compound; space group; theory; volume [Å³/atom]
InAl3Sb2P2; P3m1; MS2; 26